* SbSeS (Cm, #8): TM (remark: doubtful: it includes the strain energy of another functional's geometry) ΔE_mix vs. C2/m SbSe2 and C2/m SbS2 9.265 meV per atom